Simulation summary

Mn4CN in Fdd2
functional: r²SCAN+rVV10
calculated band gap: 0.00 eV